Calculated properties

Calculations on Sr4N2HCl (R-3m) with r2SCAN+D3(BJ)-ATM yield a lowest optical phonon at the zone centre (negative if imaginary) of 45.66 cm⁻¹, a mean electronic relative permittivity of 4.662, a long-wavelength refractive index (mean over directions) of 2.159 and a birefringence (extraordinary less ordinary index) of -0.078.

With DFT-HSE06, we obtain for w-BN a lowest optical phonon at the zone centre (negative if imaginary) of 487.9 cm⁻¹.

Calculations on CrRh (P4/mmm) with DFT-PBEsol yield a lowest optical phonon at the zone centre (negative if imaginary) of 165.2 cm⁻¹.

Calculations on K2Mg2Si2O7 (P-31m, trigonal) (under an applied pressure of 3 GPa) with DFT-HSE06 yield a lowest optical phonon at the zone centre (negative if imaginary) of 139.0 cm⁻¹.